According to r²SCAN+rVV10, the (100) AuNiPdTi surface (No. 119) (5.8 Å film) has a surface formation energy of 2.42 J m-2.

According to LDA (VWN), the Ni_{Fe} defect in L12 FePd3 (No. 221) (25% Ni) has a density of states within about 0.4 eV of the Fermi energy of 1.187 states/eV per atom, a degree of spin polarisation around EF of -33.68 %, a net spin magnetic moment per cell of 13.38 μB and a max. atomic spin moment ms of 3.205 μB.

At the GGA-PBEsol level, Cu2HgSSeSiTe2 (No. 8) shows a heat of formation of -0.19 eV/atom.

At the r2SCAN meta-GGA level, the (101) Al3CuRh2 surface (No. 123) (11.2 Å film) shows a surface formation energy of 2.37 J m-2.

According to GGA-PBEsol, FeHfMg2Rh4 (No. 123) has a density of states within about 0.4 eV of the Fermi energy of 0.368 states/eV per atom, a degree of spin polarisation around EF of -5.76 % and a max. atomic spin moment ms of 3.154 μB.

According to HSE06 hybrid DFT, AsIn6N2PSb2 (No. 8) has a volume per atom of 25.2 A^3/atom.

At the r2SCAN meta-GGA level, the (100) LaMg2Zn4 surface (No. 139) (6.9 Å film) shows a surface formation energy of 1.13 J m-2.

At the GGA-PBEsol level, the (100) GaMnNi2 surface (No. 139) (5.6 Å film) shows a surface formation energy of 2.08 J m-2.

At the HSE06 hybrid DFT level, a (101) slab of AgSr2 (about 10 Å thick, with La for the outermost Sr) shows an electron work function of 2.75 eV.

At the GGA-PBEsol level, ordered NaBr0.5Cl0.5 (No. 123) shows a ρ of 2.768 g/cm3, an average nearest-neighbor distance ⟨dNN⟩ of 2.890 Å, a mean Cl–neighbor distance (6 nearest neighbors) of 2.892 Å and a mean Br–neighbor distance (6 nearest neighbors) of 2.892 Å.

According to r2SCAN meta-GGA, the As_{N} defect in BN2Zr4 (No. 11) (1 in 8) has a ΔE_sub of 3.32 eV.

At the r2SCAN meta-GGA level, AlDy (No. 221) shows a volume per atom of 23.4 A^3/atom.

At the HISS level, the I_{Se} defect in a sheet of ordered In0.5Ga0.5Se0.5Te0.5 (1 in 9) shows a theoretical largest spacing between adjacent energy levels near the Fermi level of 1.405 eV, a net spin magnetic moment per cell of 1 μB and a max. atomic spin moment ms of 0.061 μB.

According to MVS, the Bi_{Si} defect in AlCaFO4Si (No. 15) (1 in 4) has a net spin magnetic moment per cell of 0.998 μB and a max. atomic spin moment ms of 0.217 μB.

At the GGA-PBEsol level, Zr4CoAg (P4/mcc) shows a lowest zone-center optical phonon frequency (negative if imaginary) of 70.17 cm-1.

According to GGA-PBEsol, the Sc_{Ca} defect in scheelite-type CaMoO4 (1 in 8) has a net spin magnetic moment per cell of 0.996 μB and a max. atomic spin moment ms of 0.180 μB.

According to r2SCAN meta-GGA, the Ta_{Zn} defect in hexagonal SeZn (1 in 24) (remark: doubtful) has a ΔE_sub of 3.54 eV.

At the r2SCAN meta-GGA level, the (001) AgCuF3 surface (No. 62) (5.5 Å film) (remark: doubtful) shows a net spin moment of 0.20 μB per atom.

According to r2SCAN meta-GGA, the (010) Ge2NbO6Y surface (No. 38) (9.3 Å film) has a surface formation energy of 0.63 J m-2.

At the BEEF-vdW level, the v_{As}^× defect (site 2 of 2) in As2In6PSb3 (No. 8) (24-atom cell, from the pure elements) (remark: doubtful: it includes the strain energy of another functional's geometry) shows a formation energy E_f of 1.58 eV.

According to MS0, the (010) Ag5MgPd6 surface (No. 65) (12.0 Å film) (remark: doubtful) has a density of states within about 0.2 eV of the Fermi energy of 0.398 states/eV per atom.

According to r2SCAN meta-GGA, the Cl_{S} defect (site 2 of 2) in ordered HgS0.6Se0.4 (No. 5) (11.1% Cl) has a cell parameter a of 13.57 Å, a unit-cell parameter b of 6.073 Å, a cell parameter along the c axis of 9.593 Å, an average distance from the dopant site to its 4 nearest neighbors of 2.920 Å and an atomic volume change ΔΩ/Ω0 of 2.155 %.

At the GGA-PBEsol level, the In_{Ga} defect in CoGaPdTi (No. 216) (1 in 8) (remark: doubtful) shows a cell parameter a of 6.015 Å, an average distance from the dopant site to its 8 nearest neighbors of 2.688 Å and an atomic volume change ΔΩ/Ω0 of 1.765 %.

According to r2SCAN meta-GGA, FeHZr (No. 51) has a degree of spin polarisation around EF of 6.18 %, a max. atomic spin moment ms of 1.650 μB, a ν (Hill average) of 0.273, a longitudinal sound velocity vl (polycrystalline) of 5.551 km s⁻¹, a vt (polycrystal) of 3.100 km s⁻¹ and a θD from the mean sound velocity of 452.2 K.